Ti₂AlC MAX phase (P6₃/mmc, hexagonal), Sb_Al, 1 in every 8 substituted
functional: DFT (r2SCAN)
energy of substitution: -0.50 eV

ZrMoSe₃Te (P3m1, trigonal), Cl_Se (site 2 of 3), 1 in every 12 substituted
functional: hybrid DFT (HSE06)
remark: doubtful: it includes the strain energy of another functional's geometry
energy of substitution: 0.71 eV

Y₂Co₂Zn (P4/mbm, tetragonal), Ga_Zn, 1 in every 6 substituted
functional: r²SCAN+rVV10
remark: doubtful: it includes the strain energy of another functional's geometry
energy of substitution: -2.17 eV

Cu3Au-type PtNi₃, Sc_Ni, 1 in every 24 substituted
functional: DFT-PBEsol
energy of substitution: -1.86 eV

Zr₆PdIn (Pm3̄, cubic), Pb_In, 1 in every 4 substituted
functional: PET-MAD-S 1.6 (machine-learned potential)
energy of substitution: 0.17 eV

Ba₂PdO₂F₂ (I4/mmm, tetragonal), Rb_Ba, 1 in every 10 substituted
functional: BLYP
remark: doubtful: it includes the strain energy of another functional's geometry
energy of substitution: 3.70 eV

Ni6In2SnSb (P2), Al substituting for In (site 2 of 2), 1 in 6
functional: rev-vdW-DF2
remark: doubtful: it includes the strain energy of another functional's geometry
energy of substitution: -0.49 eV

CsBeBr₃ (C2/m, monoclinic), Te_Br (5-fold site), 1 in every 24 substituted
functional: hybrid DFT (HSE06)
energy of substitution: 2.73 eV

stannite-type Cu₂ZnGeTe₄, Co_Ge, 1 in every 4 substituted
functional: SevenNet-l3i5 (machine-learned potential)
energy of substitution: 1.05 eV

h-gallium(II) telluride, Mn_Te, 1 in every 16 substituted
functional: r²SCAN+rVV10
remark: doubtful: it includes the strain energy of another functional's geometry
energy of substitution: 2.84 eV

Ta₃B₂ (P4/mbm, tetragonal), Nb_Ta (12-fold site), 1 in every 24 substituted
functional: DFT-PBEsol
energy of substitution: 0.04 eV

Zr₂O (P3̄m1, trigonal), C_O, 1 in every 9 substituted
functional: MACE-MPA-0 (machine-learned potential)
energy of substitution: 3.04 eV

CaPd₂Sb (Pnma, orthorhombic), Sr_Ca, 1 in every 8 substituted
functional: SevenNet-l3i5 (machine-learned potential)
energy of substitution: 0.04 eV

TiZnIn₂ (P4/mmm, tetragonal), Ga_Zn, 1 in every 8 substituted
functional: PET-OMAD-S (machine-learned potential)
energy of substitution: 0.08 eV

NiBiTe (P3m1, trigonal), P_Bi, 1 in every 9 substituted
functional: r²SCAN+SOC
remark: doubtful: it includes the strain energy of another functional's geometry
energy of substitution: 0.15 eV

Ba₃Ru₂NiO₉ (P3̄m1, trigonal), Mn_Ru, 1 in every 4 substituted
functional: optB88-vdW
remark: not the ground state; doubtful: it includes the strain energy of another functional's geometry
energy of substitution: -1.99 eV

O1-NiO2 (P-3m1), Se substituting for O, 1 in 18
functional: r²SCAN+rVV10
energy of substitution: 1.55 eV

CaCo₂P₂ (P3₂21, trigonal), Cu_Co (site 2 of 2), 1 in every 12 substituted
functional: GAM
remark: doubtful: it includes the strain energy of another functional's geometry
energy of substitution: 1.43 eV

SbS (P3̄m1, trigonal), Te_Sb (site 2 of 3), 1 in every 18 substituted
functional: rVV10
energy of substitution: 1.03 eV

γ-Nb₄N₃, Se_N (site 1 of 2), 1 in every 15 substituted
functional: DFT-PBEsol
energy of substitution: 4.42 eV

SrCu₄Sn (F4̄3m, cubic), Ag_Cu, 1 in every 16 substituted
functional: DFT (r2SCAN)
energy of substitution: -0.06 eV

B₄PAs₂Sb (Cm, monoclinic), Te_As (site 1 of 2), 1 in every 12 substituted
functional: hybrid DFT (HSE06)
energy of substitution: 2.74 eV

hexagonal yttrium disilicide, Pt_Si, 1 in every 16 substituted
functional: optB88-vdW
remark: doubtful: it includes the strain energy of another functional's geometry
energy of substitution: -3.41 eV

Pt₂Te₃ (C2/m, monoclinic), Ag_Pt (next to 6 Te), 1 in every 12 substituted
functional: DFT (r2SCAN)
energy of substitution: 1.80 eV

hexagonal PtSn, Lu_Pt, 1 in every 16 substituted
functional: SCAN+rVV10
remark: doubtful: it includes the strain energy of another functional's geometry
energy of substitution: 1.27 eV

TaW₃Mo₄ (Pmmm, orthorhombic), vanadium on the Mo site (next to 8 W), 1 in every 16 substituted
functional: DFT (r2SCAN)
energy of substitution: -0.26 eV

ordered Mg₀.₄Cd₀.₆S (R3̄m, rhombohedral), Al_Cd (site 2 of 2), 1 in every 9 substituted
functional: hybrid DFT (HSE06)
remark: doubtful: it includes the strain energy of another functional's geometry
energy of substitution: -0.01 eV

TaIr₂Cu (P4/mmm, tetragonal), Hf_Ta, 1 in every 8 substituted
functional: DFT-PBEsol
energy of substitution: -1.06 eV

La₄GeTe₃ (Cmmm, orthorhombic), As_Ge, 1 in every 4 substituted
functional: rMS-RPBEl
remark: doubtful: it includes the strain energy of another functional's geometry
energy of substitution: -1.24 eV

PdWP₂ (P6₃/mmc, hexagonal), S_P, 1 in every 16 substituted
functional: SG4
energy of substitution: 0.13 eV

MgSc3Ir2 (P4/mmm), Ca substituting for Mg, 1 in 4
functional: optB88-vdW
remark: doubtful: it includes the strain energy of another functional's geometry
energy of substitution: 0.68 eV

In₆GaBi (P4/mmm, tetragonal), Cd_In (next to 4 Ga and 8 In), 1 in every 24 substituted
functional: DFT (r2SCAN)
remark: doubtful
energy of substitution: 0.00 eV